Crystal	Symmetry	Functional	Mixing enthalpy with respect to I4̄ HgAl₂Te₄ and I4̄ HgIn₂Te₄ [meV per atom]
mercury aluminum indium telluride (HgAlInTe₄)	C2, #5	PBEsol+D3	-6.244